{"compound": "ordered Al₂Ge₀.₅Si₀.₅O₅", "space_group": "Amm2", "system": "N substitutional on O (site 4 of 6), 1 out of 30", "method": "AM05", "total magnetic moment per cell [Bohr magnetons]": 1, "maximum atom-resolved spin moment [Bohr magnetons]": 0.552}
{"compound": "Li₂H₄O₂BrI", "space_group": "Pmm2", "system": "N substitutional on O (site 1 of 2), 1 out of 8", "method": "AM05", "total magnetic moment per cell [Bohr magnetons]": 0.999, "maximum atom-resolved spin moment [Bohr magnetons]": 0.525}
{"compound": "Sn₂HfS₆", "space_group": "P-3m1", "system": "As substitutional on S (site 1 of 3), 1 out of 24", "method": "rev-vdW-DF2", "remark": "doubtful: the moment doesn't fit the electron count, so bands are partly filled on this k-mesh", "total magnetic moment per cell [Bohr magnetons]": 0.778, "maximum atom-resolved spin moment [Bohr magnetons]": 0.188}
{"compound": "Rb2K2HgP2", "space_group": "R-3m", "system": "In substituting for Hg, 1 in 4", "method": "HSE06", "remark": "doubtful", "total magnetic moment per cell [Bohr magnetons]": 1}
{"compound": "Cu₂SrB₂O₆", "space_group": "I4/mcm", "system": "Sb substitutional on Cu, 1 out of 8", "method": "r2SCAN", "remark": "not the ground state; doubtful: two programs disagree under PBEsol", "total magnetic moment per cell [Bohr magnetons]": 6, "maximum atom-resolved spin moment [Bohr magnetons]": 0.627}
{"compound": "YGe₂TaO₈", "space_group": "I-4", "system": "neutral Ge monovacancy (site 2 of 2), cell size N_atoms = 24", "method": "PBEsol", "total magnetic moment per cell [Bohr magnetons]": 4, "maximum atom-resolved spin moment [Bohr magnetons]": 0.553}
{"compound": "Ga₄In₂P₅As", "space_group": "P3m1", "system": "Pb substitutional on Ga (site 2 of 4), 6.25% Pb doping", "method": "PBEsol+D3(BJ)", "remark": "doubtful: the moment doesn't fit the electron count, so bands are partly filled on this k-mesh", "total magnetic moment per cell [Bohr magnetons]": 0.538, "maximum atom-resolved spin moment [Bohr magnetons]": 0.063}
{"compound": "AlSb", "system": "vanadium substitutional on Al, 1 out of 16", "method": "r2SCAN", "total magnetic moment per cell [Bohr magnetons]": 2, "maximum atom-resolved spin moment [Bohr magnetons]": 2.184}
{"compound": "AlIn₆P₅Sb₂", "space_group": "R3m", "system": "neutral Sb monovacancy (next to 1 Al and 3 In), cell size N_atoms = 42", "method": "TM", "remark": "doubtful: the moment doesn't fit the electron count, so bands are partly filled on this k-mesh", "total magnetic moment per cell [Bohr magnetons]": 0.645, "maximum atom-resolved spin moment [Bohr magnetons]": 0.087}
{"compound": "AlAgS₂", "space_group": "P3m1", "system": "Fe substitutional on Ag, 1 out of 9", "method": "MS1", "total magnetic moment per cell [Bohr magnetons]": 3, "maximum atom-resolved spin moment [Bohr magnetons]": 2.733}
{"compound": "V₂Sr₃AsO₇", "space_group": "Cm", "system": "intermediate defect pair", "method": "r2SCAN+D3(BJ)-ATM", "total magnetic moment per cell [Bohr magnetons]": 2, "maximum atom-resolved spin moment [Bohr magnetons]": 0.519}
{"compound": "BaO₆Cl₂", "space_group": "Fdd2", "system": "N substitutional on O (site 2 of 3), 1 out of 24", "method": "r2SCAN", "total magnetic moment per cell [Bohr magnetons]": 1, "maximum atom-resolved spin moment [Bohr magnetons]": 0.366}